First-principles data

When polar orthorhombic (Pca21) Hf0.5Zr0.5O2 ((101) film at -1% biaxial strain, one quasi-random Hf16Zr16O64 cell) is calculated with r²SCAN+rVV10, the average AIM (Bader) charge of Hf is 2.73 e, the average AIM (Bader) charge of Zr is 2.69 e and the average AIM (Bader) charge of O is -1.35 e.